Simulation summary

According to DFT (PBEsol), BaTiO₃ (P4mm) (tetragonal perovskite structure, in tension along [110], other stresses relaxed) (remark: in r2SCAN the structure is unstable, or nearly so, even before it's strained) has a true tensile stress at 30% strain of 46.3 GPa, a true tensile stress at 32.5% strain of 47.6 GPa, a true tensile stress at 35% strain of 48.7 GPa, a true tensile stress at 37.5% strain of 49.4 GPa, a true tensile stress at 40% strain of 49.8 GPa and a true tensile stress at 42.5% strain of 49.9 GPa.